| crystal | space group | system | theory | remark | result |
|---|---|---|---|---|---|
| zinc-blende-type ZnO alloyed with Na and Al at cation fractions of 16.7% and 16.7%, respectively | - | 0 GPa, Zn32Na8Al8O48 quasirandom supercell, single configuration | r2SCAN+rVV10 | not checked against measurements | lattice constant a 4.559 angstrom |
| cubic BAs | F-43m | Ti on B's site, neutral, 1 unpaired electron, Ti relaxed off the site, like an interstitial beside a vacancy, 1e20 defects/cm³ | r2SCAN + T-matrix and Boltzmann transport | this method missed its lab check; leaves out scattering by the defect's spin or reorientation; rough, as its electronic state depends on the k-points | mean rate of pure mass-difference scattering of phonons by defects at 1.5 THz 0.059 ns⁻¹; mean rate of pure mass-difference scattering of phonons by defects at 2 THz 0.21 ns⁻¹; mean rate of pure mass-difference scattering of phonons by defects at 3 THz 1.5 ns⁻¹; mean rate of pure mass-difference scattering of phonons by defects at 4 THz 9.8 ns⁻¹; mean rate of pure mass-difference scattering of phonons by defects at 6 THz 12 ns⁻¹; mean rate of pure mass-difference scattering of phonons by defects at 8 THz 4.6 ns⁻¹ |
| the aqueous cleavage of the Ge-O bond of Ge(OH)2F-OGe(OH)3 (a cluster model of GeO2) by H3PO4 | - | 3 further explicit waters, etchant at 1 mol/L, associative path | PBE0-D3(BJ)/SMD//B3LYP-D4 | this method missed its lab check; the change with temperature is unreliable | log10 of the reaction rate per bond in 1/s from the Eyring equation at 80 °C with 1 M etchant 6.7; log10 of the reaction rate per bond in 1/s from the Eyring equation at 160 °C with 1 M etchant 5.4 |
| reaction 5/8 WSi2(s) + WBr5(g) → 13/8 W(s) + 5/4 SiBr4(g) | - | - | RPBE//rev-vdW-DF2 | this method missed its lab check, putting depositions too far uphill | electronic contribution to the reaction energy -1.96 eV; thermodynamic driving force as ΔG of reaction at 200 °C, each gas at 1 bar -2.05 eV; thermodynamic driving force as ΔG of reaction at 300 °C, each gas at 1 bar -2.07 eV; thermodynamic driving force as ΔG of reaction at 400 °C, each gas at 1 bar -2.09 eV |
| Al-Mo compound Al5Mo | R-3c, rhombohedral | antisite mixing between the sublattices, degree of long-range order η = 0.74, 1 for perfect order, 0 for a random alloy | DFT (PBEsol) | - | typical Mo–Mo nearest-neighbor distance 3.73 angstrom; typical dNN(Mo→Al) 2.68 angstrom; typical Al–Al nearest-neighbor distance 2.70 angstrom |
| amorphous oxide with a metal composition of In:Ga:Zn = 1:3:2 | - | Ga atom (bonded to 4 O at 1.82 to 1.88 Å), defect-free, melt-quenched sample 3 | HSE06 on r2SCAN geometries | such values missed their lab check; a learned potential made the glass | ⁷¹Ga quadrupole coupling constant (C_Q) 24.2 MHz |
| a-WO3 with 4.1 OH/nm² (W native oxide model) | - | HfCl4 adsorbed, 1.46 nm² supercell | HSE06-D3(BJ)//r2SCAN+rVV10 | not checked against measurements; one patch of a glass that a learned potential made | ΔE_ads for the molecularly adsorbed state (negative = stable) -1.38 eV |
| gaseous MoCl(CO)⁻ | - | quintet, anion of: carbonylchloromolybdenum | r2SCAN-D4//ωB97X-D3(BJ) | the triplet is spin-contaminated, so the true gap may differ much | ΔE_elec(triplet − quintet) 0.50 eV |
| H–N bond scission of NH* to H* + N* over the Si termination of NbSi2(10-12) | - | - | harmonic transition-state theory on optB88-vdW//rev-vdW-DF2 | the same calculation in rev-vdW-DF2 missed its lab check on barriers; the surface itself rearranges | 200 °C forward rate constant, log10(k/s⁻¹) -0.9; 300 °C forward rate constant, log10(k/s⁻¹) 1.6; 400 °C forward rate constant, log10(k/s⁻¹) 3.3; log10 kb (s⁻¹ per site, unit coverages) at 300 °C 2.1 |
| HfO2-on-SiO2 dielectric stack on the (110) surface of silicon | - | O atom (bonded to 1 H at 0.97 Å, 1 Si at 1.71 Å and 1 Hf at 2.17 Å; bonded to the added H; 1.4 Å into the amorphous SiO2 from the SiO2/HfO2 interface nearest the channel's lower face) at interstitial H (charge +1; 1.5 Å into the amorphous SiO2 from the SiO2/HfO2 interface nearest the channel's lower face) in a stack | HSE06 ΔSCF | atoms' shifts narrowly missed their lab check; one small model of the interface | O 1s core-level shift relative to the mean binding energy inside the defect-free amorphous SiO2 on the channel's upper face 2.71 eV |
| amorphous InGaZnO4 of low density (5.24 g/cm³) | - | O atom (bonded to 1 In, 1 Ga and 1 Zn; 2.47 Å from the defect) at interstitial H (charge +1; as a hydroxyl; nearest metals Ga at 2.4 Å, In at 2.6 Å, Zn at 3.2 Å, Zn at 3.4 Å and Ga at 3.8 Å) | r2SCAN meta-GGA | such values missed their lab check; a learned potential made the glass; the structure isn't a minimum in HSE06; the sign means little, as η is near 1 | ¹⁷O quadrupolar coupling constant C_Q -4.24 MHz; asymmetry ηQ of the quadrupole coupling tensor 0.91 |
| clean Mo(110) | - | I atom (bonded to C, and to 3 Mo of the surface) of intact adsorbed EtI, 0.89 nm⁻² coverage | PBEsol ΔSCF on r2SCAN+rVV10 geometries | not checked against measurements; at best metastable, as a reacted form is lower | core-level I 3d5/2 binding-energy shift (relative to I bonded to C in gaseous EtI, after adding the adsorbate-free surface's work function) -1.05 eV |